## tetragonal Fe1 Li4 Sb2 (P-4m2)
r2SCAN meta-GGA results
volume: 18 A^3/atom

## cubic Au1 Gd2 Pd1 (Fm-3m)
DFT (PBE) results
volume: 23 A^3/atom

## tetragonal Ir1 Mn1 Rh1 (P4mm)
r2SCAN meta-GGA results
volume: 14 A^3/atom

## Cs3MnO3 (P-1)
r2SCAN meta-GGA results
volume: 24 A^3/atom